First-principles data

According to r²SCAN+rVV10, Al substituting for In (4-fold site) in In3S4 (I41/amd) (1 in 12) has a substitution energy of -1.1 eV.
According to DFT-LDA, Sn(Si) in Zr2Si (I4/mcm) (substituted fraction x = 1/8) (remark: doubtful: it includes the strain energy of another functional's geometry) has a substitution energy of 1.3 eV.
According to r2SCAN meta-GGA, Bi(Ta) (3-fold site) in Ta2NbN3 (P-6) (substituted fraction x = 1/12) (remark: doubtful: two programs disagree under PBEsol) has a substitution energy of 5.8 eV.
According to DFT (PBEsol), N(Se) (site 2 of 3) in Y6AsSe5 (C2/m) (substituted fraction x = 1/15) has a substitution energy of 0.6 eV.
At the DFT (PBEsol) level, Mg(In) in U2Ni2In (P4/mbm) (substituted fraction x = 1/6) shows a substitution energy of 0.5 eV.
According to DFT (PBEsol), Mn(Cr) in TaNb2CrN2 (P4/nmm) (substituted fraction x = 1/8) has a substitution energy of 0.1 eV.
At the mBEEF level, Ag(Ni) in Ni2As (Fm-3m) (substituted fraction x = 1/16) (remark: doubtful: it includes the strain energy of another functional's geometry) shows a substitution energy of 1.4 eV.
At the HSE06 hybrid DFT level, Sb substituting for As in BaCuAs (I41md) (1 in 10) shows a substitution energy of 0.3 eV.